DFT results

α-cristobalite SiO2(101) at a surface fluorine coverage of 4.9 nm⁻², surface Si atom (bonded to F and 3 O; 1.4 Å below the surface's top heavy atom; one of 4 alike)
functional: HSE06 ΔSCF on r2SCAN+rVV10 geometries
remark: its lab check passed, but had no case like this
core-level Si 2p3/2 binding energy (from the vacuum level, calibrated to one measured line): 110.09 eV
core-level Si 2p3/2 binding-energy shift (relative to the substrate's own line): 0.24 eV

p(2×2) asymmetric-dimer reconstruction of clean Si(100), surface Si atom (bonded to 3 Si, and to C of the adsorbate; 0.3 Å below the adsorbate-free surface's top heavy atom) beside reacted Si(OEt)4 (split into C6H15O3Si (on Si) and C2H5O (on Si)), surface coverage 0.85 nm⁻²
functional: HSE06 ΔSCF on r2SCAN+rVV10 geometries
remark: its lab check passed, but had no case like this; other products may be lower
core-level Si 2p3/2 binding energy (from the vacuum level of the adsorbate-free surface, calibrated to one measured line): 104.73 eV
core-level Si 2p3/2 binding-energy shift (relative to the substrate's own line): 0.43 eV